DFT results

tetragonal YScMg₂ in P4/mmm
functional: DFT-r2SCAN
single-crystal elastic constant C11: 56.1 GPa
single-crystal elastic constant C12: 45.6 GPa
single-crystal elastic constant C13: 44.0 GPa
single-crystal elastic constant C33: 54.9 GPa
single-crystal elastic constant C44: 50.0 GPa
single-crystal elastic constant C66: 52.4 GPa

tetragonal SrMg₂Au₄ in I4/mmm
functional: DFT-r2SCAN
single-crystal elastic constant C11: 138 GPa
single-crystal elastic constant C12: 75.3 GPa
single-crystal elastic constant C13: 41.3 GPa
single-crystal elastic constant C33: 127 GPa
single-crystal elastic constant C44: 21.8 GPa
single-crystal elastic constant C66: 26.8 GPa

tetragonal AgScSe₂ in P4̄2₁m
functional: DFT-r2SCAN
single-crystal elastic constant C11: 98.2 GPa
single-crystal elastic constant C12: 44.4 GPa
single-crystal elastic constant C13: 52.9 GPa
single-crystal elastic constant C33: 92.7 GPa
single-crystal elastic constant C44: 35.2 GPa
single-crystal elastic constant C66: 36.3 GPa

orthorhombic CaPtAl₂ in Cmcm
functional: DFT-r2SCAN
single-crystal elastic constant C44: 38.3 GPa
single-crystal elastic constant C55: 78.4 GPa
single-crystal elastic constant C66: 38.8 GPa